Simulation summary

Crystal	Space group	Case	Method	Remark	Surface energy [J/m²]
tetragonal In8Sn	I4/mmm, no. 139	(001) face, thickness t = 7.5 Å	rMS-RPBEl	doubtful: it includes the strain energy of another functional's geometry	0.28
monoclinic La6P5S	C2/m, no. 12	(010) face, thickness t = 12.6 Å	MACE-MPA-0 (machine-learned potential)	-	1.29
Ti3Zn2O	P4132	(001) surface, 8.4 Å film	PET-MAD-S 1.6 (machine-learned potential)	-	2.21
CaIr2SiGe	P4/nmm	(100) surface, 8.3 Å film	r2SCAN	-	1.39
orthorhombic Ag2SnTe3	Fdd2, no. 43	(010) face, thickness t = 13.5 Å	PBEsol+D3(BJ)	doubtful: it includes the strain energy of another functional's geometry	0.55
tetragonal Y2Sc4Sn3O2	I4/mmm, no. 139	(101) face, thickness t = 4.3 Å	HSE06	doubtful: it includes the strain energy of another functional's geometry	1.16
tetragonal TaCoNi2	I-4m2, no. 119	(100) face, thickness t = 5.4 Å	HSE06	doubtful: it includes the strain energy of another functional's geometry	3.08
cubic TiNb2Mo	Fm-3m, no. 225	(110) face, thickness t = 6.8 Å	r2SCAN	-	2.29
tetragonal Zr5C2N3	I4/mmm, no. 139	(110) face, thickness t = 6.9 Å	MACE-MPA-0 (machine-learned potential)	-	1.74
CoNi5	P-6m2	(11-20) surface, 7.3 Å film	MEAM (force field)	-	1.99
tetragonal MgNb2Ir3	P4/mmm, no. 123	(110) face, thickness t = 8.3 Å	HSE06	doubtful: it includes the strain energy of another functional's geometry	2.44
Sc2RuPd	P4/mmm	(110) surface, 4.6 Å film	PET-MAD-S 1.6 (machine-learned potential)	-	1.73
K2S2O5	P21/m	(010) surface, 6.1 Å film	PBEsol	-	0.25
BaMg2O3	Immm	(100) surface, 8.9 Å film	HSE06	-	1.30
monoclinic CsSnSb	C2/m, no. 12	(010) face, thickness t = 8.9 Å	PBEsol	-	0.32
orthorhombic SrSeO3 (strontium selenite)	Pnma, no. 62	(100) face, thickness t = 6.2 Å	vdW-DF-cx	doubtful: it includes the strain energy of another functional's geometry	0.48